Simulation summary

PET-OMat-S (machine-learned potential) run on NbIrCuAl5 intermetallic (space group P3m1) (remark: without LO-TO splitting) finished: ω_max(Γ) = 401 cm-1